Computed values

DFT-r2SCAN gives the Σ3 [1-10](111) symmetric tilt grain boundary in NiAl of CsCl type, doped with F on an interstitial site (area per solute atom of 0.57 nm²) (remark: not checked against measurements) an energy of the solute at its most stable segregation site minus that at an interstitial site in bulk NiAl of -1.61 eV.